Computed values

hexagonal CaCdPH (space group No. 186) was studied in GGA-PBEsol, where its B0 equals 56 GPa.
rhombohedral Ta2GaC (space group No. 160) was studied in r²SCAN, where its formation energy from the elements equals -0.6 eV per atom.